Relaxed structures from a DFT study of SiHCl3 adsorbed on Ru/Si-terminated CsCl-type RuSi(110) precovered with 12.3 F per nm²

They can include metastable forms and reference structures, such as a clean host or a free molecule. Learned potentials proposed many of the starting structures, and made any amorphous part.

A slab (Cl3F12HRu32Si33), relaxed in rev-vdW-DF2 with the first 32 atoms held:
81
Lattice="10.1525 0 0 -3.3842 9.5719 0 0 0 25" pbc="T T F"
Ru 0.846 1.196 6
Si 3.384 1.196 6
Ru 5.922 1.196 6
Si 8.46 1.196 6
Si 0 3.59 6
Ru 2.538 3.59 6
Si 5.076 3.59 6
Ru 7.614 3.59 6
Ru -0.846 5.982 6
Si 1.692 5.982 6
Ru 4.23 5.982 6
Si 6.768 5.982 6
Si -1.692 8.375 6
Ru 0.846 8.375 6
Si 3.384 8.375 6
Ru 5.922 8.375 6
Si 0 0 8.072
Ru 2.538 0 8.072
Si 5.076 0 8.072
Ru 7.614 0 8.072
Ru -0.846 2.393 8.072
Si 1.692 2.393 8.072
Ru 4.23 2.393 8.072
Si 6.768 2.393 8.072
Si -1.692 4.786 8.072
Ru 0.846 4.786 8.072
Si 3.384 4.786 8.072
Ru 5.922 4.786 8.072
Ru -2.538 7.179 8.072
Si 0 7.179 8.072
Ru 2.538 7.179 8.072
Si 5.076 7.179 8.072
Ru 5.911 1.19 9.956
Ru 7.619 3.604 9.965
Ru -0.855 5.977 9.956
Ru 0.852 8.388 9.967
Ru 0.82 1.183 10.092
Si 8.37 1.228 10.146
Si 1.606 6.014 10.149
Ru 4.204 5.97 10.089
Si 3.34 1.186 10.242
Si 0.037 3.607 10.224
Ru 2.597 3.602 10.153
Si 5.148 3.624 10.185
Si 6.729 5.977 10.24
Si -1.621 8.409 10.188
Si 3.421 8.392 10.227
Ru 5.983 8.386 10.155
Ru 4.702 2.117 12.028
Ru -2.051 6.896 12.037
Ru 7.35 0.206 12.12
Ru 9.195 2.516 12.126
Ru 0.578 4.992 12.119
Ru 2.434 7.296 12.13
Si 9.813 0.203 12.178
Ru 6.085 4.697 12.156
Si 3.044 4.975 12.184
Ru -0.678 9.47 12.163
Si 6.94 2.487 13.012
Si 8.398 4.686 13.029
Si 0.184 7.268 13.027
Si 1.633 9.476 13.025
F 3.637 4.219 13.524
F -3.104 9.033 13.514
F 1.894 1.723 13.801
F 5.28 6.466 13.784
Si 0.464 2.522 14.009
Si 3.86 7.286 14.013
F 4.444 8.79 14.348
F 1.03 4.027 14.362
F 5.014 0.074 14.633
F 6.734 2.498 14.615
F 8.382 4.836 14.638
F 0.011 7.247 14.631
F -0.067 1.98 15.409
F 3.357 6.751 15.422
Cl 7.064 7.283 16.387
Cl 2.517 0.168 16.771
H 9.897 0.27 17.63
Si -2.536 8.866 17.568
Cl -2.109 8.179 19.442

A slab (Cl3F12HRu32Si33), relaxed in rev-vdW-DF2 with the first 32 atoms held:
81
Lattice="10.1525 0 0 -3.3842 9.5719 0 0 0 25" pbc="T T F"
Ru 0.846 1.196 6
Si 3.384 1.196 6
Ru 5.922 1.196 6
Si 8.46 1.196 6
Si 0 3.59 6
Ru 2.538 3.59 6
Si 5.076 3.59 6
Ru 7.614 3.59 6
Ru -0.846 5.982 6
Si 1.692 5.982 6
Ru 4.23 5.982 6
Si 6.768 5.982 6
Si -1.692 8.375 6
Ru 0.846 8.375 6
Si 3.384 8.375 6
Ru 5.922 8.375 6
Si 0 0 8.072
Ru 2.538 0 8.072
Si 5.076 0 8.072
Ru 7.614 0 8.072
Ru -0.846 2.393 8.072
Si 1.692 2.393 8.072
Ru 4.23 2.393 8.072
Si 6.768 2.393 8.072
Si -1.692 4.786 8.072
Ru 0.846 4.786 8.072
Si 3.384 4.786 8.072
Ru 5.922 4.786 8.072
Ru -2.538 7.179 8.072
Si 0 7.179 8.072
Ru 2.538 7.179 8.072
Si 5.076 7.179 8.072
Ru -0.86 5.988 9.938
Ru 0.84 1.168 10.043
Ru 5.904 1.179 10.023
Ru 7.622 3.594 9.997
Ru 0.852 8.423 10.006
Si 8.389 1.25 10.142
Ru 2.519 3.647 10.107
Ru 4.211 5.934 10.087
Ru 5.947 8.37 10.097
Si 3.309 1.199 10.182
Si 5.121 3.522 10.158
Si 0.026 3.554 10.192
Si 1.628 6.017 10.189
Si 6.745 5.994 10.221
Si -1.654 8.309 10.195
Si 3.423 8.306 10.22
Ru 7.626 0.069 12.004
Ru 9.319 2.346 12.007
Ru 0.439 5.008 12.034
Si 5.177 0.03 12.132
Ru -2.317 6.967 12.114
Ru 2.33 7.245 12.086
Ru -0.761 9.495 12.118
Ru 4.206 2.293 12.166
Si 3.55 4.639 12.203
Ru 5.998 4.676 12.175
Si -3.224 9.352 12.204
Si 8.318 4.522 12.816
Si -0.001 7.291 12.829
F 7.342 1.742 13.642
Si 5.997 2.794 13.627
F 2.845 5.165 13.631
F 1.162 2.681 13.725
F 4.617 7.387 13.702
F 6.459 9.553 13.774
Si 2.703 2.138 13.971
Si 5.674 6.155 13.973
F 2.376 0.552 14.344
F 8.555 4.365 14.428
F 7.04 7.002 14.358
F 0.051 7.274 14.456
F 5.86 2.904 15.209
F 3.025 2.76 15.4
F 5.191 5.638 15.402
Cl 2.566 9.114 15.525
H 2.211 6.262 15.994
Si 2.232 7.503 16.789
Cl 0.46 7.792 17.748
Cl 3.764 7.454 18.131

A slab (Cl3F12HRu32Si33), relaxed in rev-vdW-DF2 with the first 32 atoms held:
81
Lattice="10.1525 0 0 -3.3842 9.5719 0 0 0 25" pbc="T T F"
Ru 0.846 1.196 6
Si 3.384 1.196 6
Ru 5.922 1.196 6
Si 8.46 1.196 6
Si 0 3.59 6
Ru 2.538 3.59 6
Si 5.076 3.59 6
Ru 7.614 3.59 6
Ru -0.846 5.982 6
Si 1.692 5.982 6
Ru 4.23 5.982 6
Si 6.768 5.982 6
Si -1.692 8.375 6
Ru 0.846 8.375 6
Si 3.384 8.375 6
Ru 5.922 8.375 6
Si 0 0 8.072
Ru 2.538 0 8.072
Si 5.076 0 8.072
Ru 7.614 0 8.072
Ru -0.846 2.393 8.072
Si 1.692 2.393 8.072
Ru 4.23 2.393 8.072
Si 6.768 2.393 8.072
Si -1.692 4.786 8.072
Ru 0.846 4.786 8.072
Si 3.384 4.786 8.072
Ru 5.922 4.786 8.072
Ru -2.538 7.179 8.072
Si 0 7.179 8.072
Ru 2.538 7.179 8.072
Si 5.076 7.179 8.072
Ru 5.917 1.189 9.945
Ru 7.614 3.59 9.921
Ru -0.841 5.99 9.944
Ru 0.846 8.376 9.998
Ru 5.923 8.376 10.049
Ru 0.843 1.28 10.117
Si 5.142 3.542 10.124
Si -0.066 3.636 10.12
Ru 4.236 5.899 10.116
Si 3.359 1.126 10.239
Si 1.719 6.055 10.234
Si -1.708 8.347 10.212
Si 3.402 8.405 10.213
Si 8.421 1.166 10.273
Ru 2.538 3.592 10.345
Si 6.809 6.014 10.273
Ru 7.085 0.368 12.147
Ru 4.561 2.195 12.061
Ru 0.513 4.99 12.055
Ru -1.999 6.81 12.15
Ru 2.53 7.346 12.128
Ru -0.84 9.398 12.131
Si 1.268 2.605 12.213
Ru 9.025 2.583 12.18
Si 3.807 4.579 12.219
Ru 6.206 4.604 12.183
Si 1.461 9.477 12.944
Si 0.233 7.263 12.969
Si 6.717 2.519 13.237
Si -1.638 4.661 13.248
F 2.091 2.344 13.608
F 2.988 4.842 13.617
F 4.416 7.048 13.732
F 0.658 0.158 13.76
Si 9.507 1.145 13.991
Si 5.719 6.06 13.976
F 6.882 7.212 14.168
F 4.962 9.567 14.195
F 4.773 0.064 14.554
F 0.311 7.087 14.579
F 6.704 2.388 14.839
F -1.596 4.784 14.85
F 5.479 5.523 15.45
F -0.407 1.718 15.453
Cl 3.735 2.683 16.388
Cl 5.873 0.389 17.586
Si 5.051 2.234 17.899
Cl 6.534 3.633 17.978
H 4.307 2.227 19.172

A slab (Cl3F12HRu32Si33), relaxed in rev-vdW-DF2 with the first 32 atoms held:
81
Lattice="10.1525 0 0 -3.3842 9.5719 0 0 0 25" pbc="T T F"
Ru 0.846 1.196 6
Si 3.384 1.196 6
Ru 5.922 1.196 6
Si 8.46 1.196 6
Si 0 3.59 6
Ru 2.538 3.59 6
Si 5.076 3.59 6
Ru 7.614 3.59 6
Ru -0.846 5.982 6
Si 1.692 5.982 6
Ru 4.23 5.982 6
Si 6.768 5.982 6
Si -1.692 8.375 6
Ru 0.846 8.375 6
Si 3.384 8.375 6
Ru 5.922 8.375 6
Si 0 0 8.072
Ru 2.538 0 8.072
Si 5.076 0 8.072
Ru 7.614 0 8.072
Ru -0.846 2.393 8.072
Si 1.692 2.393 8.072
Ru 4.23 2.393 8.072
Si 6.768 2.393 8.072
Si -1.692 4.786 8.072
Ru 0.846 4.786 8.072
Si 3.384 4.786 8.072
Ru 5.922 4.786 8.072
Ru -2.538 7.179 8.072
Si 0 7.179 8.072
Ru 2.538 7.179 8.072
Si 5.076 7.179 8.072
Ru 5.893 1.196 10.01
Ru 2.553 3.61 10.044
Ru 7.606 3.617 10.009
Ru -0.845 5.969 9.981
Ru 4.216 5.959 10.044
Ru 0.86 8.378 9.981
Ru 0.838 1.182 10.075
Si 8.38 1.252 10.137
Ru 5.934 8.385 10.074
Si 3.347 1.196 10.228
Si 0.033 3.582 10.19
Si 5.114 3.563 10.152
Si 1.625 6.027 10.221
Si 6.756 6.016 10.232
Si -1.627 8.327 10.187
Si 3.402 8.345 10.187
Ru 7.555 0.077 11.989
Ru 9.205 2.427 11.991
Ru 0.755 4.796 12.092
Si 3.349 4.807 12.09
Ru -2.348 7.042 12.115
Ru 2.499 7.256 12.088
Ru -0.655 9.435 12.11
Ru 4.238 2.387 12.184
Ru 5.934 4.774 12.187
Si -3.174 9.426 12.158
Si 5.155 0.163 12.687
Si 8.333 4.656 12.726
Si 0.072 7.125 12.71
F 7.449 1.903 13.524
Si 6.033 2.906 13.615
F 9.935 0.181 13.714
F 4.494 7.463 13.704
F 1.234 2.828 13.752
Si 2.747 2.186 13.983
Si 5.608 6.257 13.968
F -1.521 4.515 14.332
F 0.193 7.052 14.337
F 1.992 9.498 14.297
F 2.37 0.624 14.355
F 6.943 7.144 14.354
F 5.981 2.949 15.203
F 3.117 2.821 15.395
F 5.106 5.716 15.381
H 2.569 7.4 16.077
Cl 4.624 9.423 16.39
Si 3.01 8.368 17.101
Cl 4.879 0.092 17.539
Cl 3.571 7.363 18.785

A slab (F12Ru32Si32), relaxed in rev-vdW-DF2 with the first 32 atoms held:
76
Lattice="10.1525 0 0 -3.3842 9.5719 0 0 0 25" pbc="T T F"
Ru 0.846 1.196 6
Si 3.384 1.196 6
Ru 5.922 1.196 6
Si 8.46 1.196 6
Si 0 3.59 6
Ru 2.538 3.59 6
Si 5.076 3.59 6
Ru 7.614 3.59 6
Ru -0.846 5.982 6
Si 1.692 5.982 6
Ru 4.23 5.982 6
Si 6.768 5.982 6
Si -1.692 8.375 6
Ru 0.846 8.375 6
Si 3.384 8.375 6
Ru 5.922 8.375 6
Si 0 0 8.072
Ru 2.538 0 8.072
Si 5.076 0 8.072
Ru 7.614 0 8.072
Ru -0.846 2.393 8.072
Si 1.692 2.393 8.072
Ru 4.23 2.393 8.072
Si 6.768 2.393 8.072
Si -1.692 4.786 8.072
Ru 0.846 4.786 8.072
Si 3.384 4.786 8.072
Ru 5.922 4.786 8.072
Ru -2.538 7.179 8.072
Si 0 7.179 8.072
Ru 2.538 7.179 8.072
Si 5.076 7.179 8.072
Ru -0.861 5.989 9.935
Ru 0.841 1.167 10.039
Ru 5.905 1.18 10.023
Ru 7.622 3.595 9.999
Ru 0.852 8.424 10.008
Si 8.393 1.258 10.146
Ru 2.513 3.651 10.11
Ru 4.213 5.932 10.088
Ru 5.948 8.369 10.104
Si 3.309 1.198 10.175
Si 5.123 3.522 10.159
Si 0.027 3.561 10.192
Si 1.626 6.016 10.188
Si 6.744 5.992 10.229
Si -1.654 8.307 10.196
Si 3.426 8.309 10.223
Ru 7.63 0.08 12.005
Ru -0.809 2.352 12.009
Ru 0.407 5.035 12.042
Si 5.178 0.021 12.118
Ru -2.298 6.955 12.121
Ru 2.338 7.238 12.085
Ru -0.769 9.502 12.116
Ru 4.196 2.287 12.162
Si 3.559 4.634 12.201
Ru 5.997 4.669 12.183
Si -3.222 9.342 12.198
Si 8.307 4.514 12.834
Si 0.015 7.318 12.859
Si 5.984 2.776 13.633
F 2.831 5.167 13.611
F 7.312 1.709 13.658
F 1.132 2.675 13.697
F 4.592 7.372 13.733
F 6.424 9.531 13.76
Si 2.678 2.146 13.956
Si 5.663 6.146 13.987
F 2.353 0.563 14.338
F 8.542 4.339 14.442
F 7.029 7.002 14.354
F 0.134 7.355 14.476
F 5.826 2.87 15.213
F 2.987 2.779 15.382
F 5.21 5.61 15.414
